DFT results

HSE06//r2SCAN+rVV10 gives the removal of one surface atom as H2O(g) on tetragonal SrTiO3(001) with a SrO top layer, initially bare, after 7.4 HBr per nm² are adsorbed (1.21 nm² supercell) (remark: not checked against measurements; a rebuilt layer, which a real surface needn't reach; an upper bound) a removal energy at the easiest site found, with any ligands taken from the surface of 1.06 eV.